Within RPBE, the (0001) facet of alpha2-AlTi3 (remark: on (0001), with the saddle 0.28 eV below the gas) is found to have a barrier to splitting gaseous H2O in RPBE of 0.00 eV.

Within r²SCAN+rVV10, the (010) facet of Sb2Sc3Se (Immm, orthorhombic) is found to have a work function of 3.59 eV.